{"compound": "LiAlGeS4", "space_group": "#82", "system": "(112) facet", "method": "r2SCAN meta-GGA", "specific surface energy [J m⁻²]": 0.7}
{"compound": "Hf2Rh", "space_group": "#227", "system": "(100) facet", "method": "r2SCAN meta-GGA", "specific surface energy [J m⁻²]": 2.0}
{"compound": "LaBi2O4Cl", "space_group": "#14", "system": "(100) facet", "method": "r2SCAN meta-GGA", "specific surface energy [J m⁻²]": 0.3}
{"compound": "Zr2MnFe3", "space_group": "R-3m", "system": "(01-15) surface", "method": "r2SCAN meta-GGA", "specific surface energy [J m⁻²]": 2.3}
{"compound": "MgPd3P2", "space_group": "C2/m", "system": "(311) surface", "method": "r2SCAN meta-GGA", "specific surface energy [J m⁻²]": 0.9}
{"compound": "K2NaAlO3", "space_group": "#67", "system": "(111) facet", "method": "r2SCAN meta-GGA", "specific surface energy [J m⁻²]": 0.7}
{"compound": "LuNiC2", "space_group": "#38", "system": "(101) facet, no spin", "method": "r2SCAN meta-GGA", "specific surface energy [J m⁻²]": 1.9}
{"compound": "FeZrNbO6", "space_group": "P42nm", "system": "(110) surface", "method": "r2SCAN+U", "specific surface energy [J m⁻²]": 0.8}
{"compound": "Sb2Te2S", "space_group": "#166", "system": "(0001) facet", "method": "r2SCAN+rVV10", "specific surface energy [J m⁻²]": 0.2}
{"compound": "HfCuSi", "space_group": "Pnma", "system": "(210) surface", "method": "r2SCAN meta-GGA", "specific surface energy [J m⁻²]": 1.8}
{"compound": "Rb2NaAu7", "space_group": "#65", "system": "(110) facet", "method": "r2SCAN meta-GGA", "specific surface energy [J m⁻²]": 0.4}
{"compound": "AcBiSe", "space_group": "I4/mmm", "system": "(114) surface", "method": "r2SCAN+rVV10", "specific surface energy [J m⁻²]": 0.9}
{"compound": "Zr2Mo2C3", "space_group": "#12", "system": "(31-1) facet", "method": "r2SCAN meta-GGA", "specific surface energy [J m⁻²]": 1.9}
{"compound": "ErZnAsO", "space_group": "#129", "system": "(101) facet", "method": "r2SCAN meta-GGA", "specific surface energy [J m⁻²]": 1.0}
{"compound": "Ta6Mo5Mn", "space_group": "Immm", "system": "(123) surface", "method": "r2SCAN meta-GGA", "specific surface energy [J m⁻²]": 2.8}
{"compound": "Fe5GeB2", "space_group": "#140", "system": "(103) facet", "method": "r2SCAN meta-GGA", "specific surface energy [J m⁻²]": 2.1}